crystal  space group  system  observed  theory  result
ordered Sn$_{0.375}$Si$_{0.625}$  P$\bar{4}$m2  -  -  LDA  formation enthalpy 0.13 eV atom⁻¹
Ba (elemental barium)  Im$\bar{3}$m  +1.2% uniaxial deformation along [111]  unstrained Ba (bcc, Im-3m): resistivity 34 μΩ cm (300 K)  PBEsol  room-temperature resistivity 30.5 uOhm cm